Calculated properties

Formula, Space group, Case, Theory, Result
Si2Ge3C, Imm2, +0.5% biaxial strain in the (001) plane, DFT-r2SCAN, largest Ge–ligand distance in the first coordination shell 2.401 Å; strain component in the direction normal to (001) -0.353 %
GaNbO₄, "I4̄, tetragonal", -, DFT-r2SCAN, shear modulus (VRH average) 15.24 GPa; Hill Young's modulus EH 39.00 GPa; C11 54.66 GPa; C12 5.16 GPa; C13 24.34 GPa